Computed values

Crystal, Space group, Case, Method, Remark, Result
SnPb2S3, I4/mmm, "(110) surface, 11.9 Å film", HSE06@PBE, -, EA 3.05 eV
In2NAs, R3m, "neutral vacancy on the As sublattice (VAs), 52-atom cell, from the pure elements", DFT (PBE), doubtful: it includes the strain energy of another functional's geometry, E_f -0.80 eV